{"compound": "a free-standing (111) film of 2 cation layers cut from polar orthorhombic (Pca21) HfO2", "system": "polar axis c, with 4 × (O replaced by 2 F) on each face per 45 Å² cell", "method": "LDA on r²SCAN+rVV10 geometries", "remark": "not checked against measurements; it may have no barrier to the lower form; only metastable", "vacuum level at the polarization's positive face minus that at its negative face [eV]": -0.35}
{"compound": "gaseous ZrCl3(hfac)", "system": "name: trichloro(hexafluoroacetylacetonato)zirconium", "method": "G0W0@ωB97X-D3(BJ)//ωB97X-D3(BJ)", "remark": "not checked against measurements", "binding energy of occupied level 7 (counted from the highest, with levels of like energy grouped) [eV]": 13.0, "binding energy of occupied level 8 (counted from the highest, with levels of like energy grouped) [eV]": 13.0, "binding energy of occupied level 9 (counted from the highest, with levels of like energy grouped) [eV]": 13.4, "binding energy of occupied level 10 (counted from the highest, with levels of like energy grouped) [eV]": 13.6, "binding energy of occupied level 11 (counted from the highest, with levels of like energy grouped) [eV]": 15.5, "binding energy of occupied level 12 (counted from the highest, with levels of like energy grouped) [eV]": 15.8}
{"compound": "aqueous oxidation of the Ge-Ge bond of Ge(OGeH3)(GeH3)2-GeH3 (a cluster model of germanium under its native oxide) by H2O2", "system": "one-step oxidation, [etchant] = 1 M, 3 extra explicit H2O", "method": "LC-ωPBE-D3(BJ)/SMD//B3LYP-D4", "remark": "this method missed its lab check", "Gibbs energy of the reactant complex relative to the separated reactants (25 °C) [kJ/mol]": 18.1, "Gibbs energy of the transition state relative to the separated reactants (2 Ge-O bonds form, Ge-Ge breaks and O-O breaks, 25 °C) [kJ/mol]": 172.0, "Gibbs energy of the product complex relative to the separated reactants (25 °C) [kJ/mol]": -350.8}
{"compound": "cadmium telluride (CdTe)", "system": "Mo(i) center, each chemical potential set to the energy per atom of the pure element", "method": "r²SCAN+rVV10 with HSE06 band edges", "remark": "a lower state may be missing; not checked against measurements", "formation energy with Fermi level in mid gap [eV]": 3.33, "most stable charge with Fermi level in mid gap [e]": 1}
{"compound": "amorphous Ga-Zn oxide (Ga:Zn = 2:1)", "system": "Ga atom (bonded to 4 O; 2.64 Å from the defect) at an O vacancy with one H 2.2 Å away (charge -1; as H on metal; the missing O was bonded to 2 Ga and 1 Zn; the metals nearest to the vacant site are Ga at 1.2 Å, Zn at 1.9 Å, Ga at 2.4 Å, Ga at 2.7 Å and Zn at 3.1 Å)", "method": "DFT-r2SCAN", "remark": "not checked against measurements; a learned potential made the glass; metals trap two of the electrons; without the cell's charged background, about 0.2 eV higher per unit of positive charge; with the core hole its sign may differ", "initial-state Ga 1s binding-energy shift (relative to its element's mean in the defect-free film) [eV]": -0.10, "initial-state Ga 1s binding-energy shift (relative to the same atom without the defect) [eV]": -0.32}
{"compound": "[Pd(C2HO4)(H2O)3]⁺ cation in water", "system": "square planar, singlet, ligand bound by 1 carboxyl O, protonated at carboxyl O; ligand, in any protonation state: oxalate", "method": "ωB97M-V/SMD//B3LYP-D4 with 12 explicit outer waters", "total intrinsic atomic orbital charge on the outer waters [e]": 0.50}
{"compound": "a bilayer of H-MoSeTe (Se-Mo-Te from the bottom) sliding from AbA BaB to AbA CbC stacking", "system": "sites lettered from the bottom, anions in capitals", "method": "DFT (LDA)", "remark": "not checked against measurements", "peak interlayer shear stress (out of AbA BaB stacking) [MPa]": 929}
{"compound": "3C polytype of SiC (F-43m) in which lead substitutes for 1.56% of the carbon atoms (7.6×10²⁰ dopants per cm³)", "system": "non-SOC calculation, ordered array of neutral impurities, host at its undoped r2SCAN lattice constants", "method": "HSE06 on r²SCAN geometries", "remark": "not checked against measurements; other states lie between the host-like edges", "calculated gap between the doped cell's filled and empty bands (at the sampled k-points) [eV]": 0.713}
{"compound": "α-cristobalite SiO2(101) with 4.9 single silanols per nm²", "system": "band of the O-H stretch of hydrogen-bonded OH bonded to Si (the higher in wavenumber of 2 such; one mode per cell) at the reacting site before the step Ge-O-H* + HfCl4 → Ge-O-HfCl3* + HCl (earlier: GeCl4 binds at O-H and loses Cl as HCl, then H2O replaces the grafted group's Cl with OH, releasing HCl (three times)), 1.6 nm² cell", "method": "DFT-PBEsol", "mean length of the stretching bonds [Å]": 0.993}
{"compound": "Si3Ge (P-4m2) with a substitutional Mg concentration of 7.5×10²⁰/cm³ (2.08% of Si lattice sites)", "system": "ordered alloy, periodic neutral dopants, site beside 2 Si and 2 Ge, undoped r2SCAN lattice, site symmetry mm2, no SOC", "method": "HSE06 on r²SCAN geometries", "remark": "not checked against measurements; its carriers are neither clearly free nor bound", "energy of the conduction valley at 0.33 of the way from Γ to Z relative to the band edge (undoped host) [eV]": 0.179, "change on doping in the energy of the conduction valley at 0.33 of the way from Γ to Z relative to the band edge [eV]": 0.014}
{"compound": "GaF3(01-12) slab at its fivefold-coordinated site", "system": "reaction Ga* + 3 F* + 3 iPrOH(g) → Ga vacancy + Ga(OiPr)3(g) + 3 HF(g) at a top Ga atom (originally bonded to 5 F), 2.01 nm² surface cell", "method": "RPBE//r²SCAN+rVV10", "remark": "r2SCAN+rVV10 missed its lab check on which materials etch", "overall reaction energy per atom removed [eV]": 3.28}
{"compound": "amorphous InZnO_x (In/Zn = 1/3)", "system": "O atom (bonded to 2 In and 2 Zn; 3.67 Å from the defect) at interstitial H (charge -1; as H on metal; nearest metals Zn at 1.7 Å, Zn at 1.8 Å, Zn at 2.4 Å, Zn at 3.0 Å and Zn at 3.3 Å)", "method": "LAK on r²SCAN geometries", "remark": "such values missed their lab check; a learned potential made the glass; it may ionize in a larger cell; usually not the lowest form at this charge", "quadrupole coupling C_Q of ¹⁷O [MHz]": 2.40}